| Crystal | Symmetry | Case | Functional | Remark | Result |
|---|---|---|---|---|---|
| IrZnIn2 | P63/mmc | (11-20) face, slab thickness = 11.1 Å | DFT (r2SCAN) | - | average nearest-neighbor distance 2.666 angstrom; vertical distance between the film's topmost and bottommost nuclei 9.338 angstrom; shortest interatomic distance 2.475 angstrom |
| BaLa2PdO5 | P4/mbm | - | GW (G0W0@r2SCAN) | - | calculated widest gap in the density of states around E_F 4.182 eV; calculated HOMO-LUMO gap 4.182 eV |
| La2PdO2 | I4/mmm | (100) face, slab thickness = 7.9 Å | hybrid DFT (HSE06) | - | electron affinity (EA) 2.24 eV |
| NaLiRaSnSe4 | I-4 | - | DFT (r2SCAN) | - | atomic volume 29.5 Å^3/atom |
| BaCaFeN2 | C2/m | (010) face, slab thickness = 9.9 Å | PBEsol+DMFT | not the ground state | largest persistent d-electron local moment in the paramagnet 2.867 Bohr magnetons; max. instantaneous d moment 3.096 Bohr magnetons |
| Pt3Au2Cu4 | C2/m | - | PET-OMat-S (machine-learned potential) | - | atomic volume 14.5 Å^3/atom |
| ordered In0.6Ga0.4P0.6Sb0.4 | Cm | (010) face, slab thickness = 6.3 Å | DFT (PBEsol) | - | calculated lowest direct bandgap 0.605 eV |
| ScHfZr6 | Amm2 | niobium-on-hafnium substitution, 1/4 substitution | hybrid DFT (HSE06) | - | D(E) averaged from about 0.4 eV below to about 0.4 eV above E_F 0.609 states/eV per atom |